Formula	Symmetry	Functional	Remark	Result
AuGaO2	R3m	rev-vdW-DF2	-	mean Fermi speed 1.291 10⁵ m/s
MoCo	Pm-3m	r2SCAN	not the ground state	density of states within about 0.2 eV of the Fermi energy 0.766 states/eV per atom; mean Fermi speed 5.072 10⁵ m/s; degree of spin polarisation around E_F 17.16 %; maximum atom-resolved spin moment 1.819 μB
ScGa3O6	Cm	GFN1-xTB (tight binding)	-	volume per atom 10.8 Å^3/atom
Li4Sb3Br3	Cm	PBE	-	volume per atom 30.8 Å^3/atom